YCN (C2/m), (010) face, slab thickness = 7.4 Å; r²SCAN; average distance from each atom to its closest neighbor: 1.651 Å; slab thickness d between the centres of the outermost atoms: 5.988 Å; shortest interatomic distance d_min: 1.251 Å
ordered Sn0.5Si0.5O2 (Pmn2_1), (100) face, slab thickness = 9.0 Å; GGA-PBE; average distance from each atom to its closest neighbor: 1.820 Å; slab thickness d between the centres of the outermost atoms: 8.332 Å; shortest interatomic distance d_min: 1.653 Å
ZrSeTe (P3m1), sheet, 1 layer; PBE+D3(BJ); average distance from each atom to its closest neighbor: 2.755 Å; geometric thickness (center to center of the outermost atoms): 3.411 Å; a: 3.827 Å
CsCl-type MnNi, (110) face, slab thickness = 4.1 Å; GGA-PBE; average distance from each atom to its closest neighbor: 2.447 Å; slab thickness d between the centres of the outermost atoms: 2.195 Å; shortest interatomic distance d_min: 2.447 Å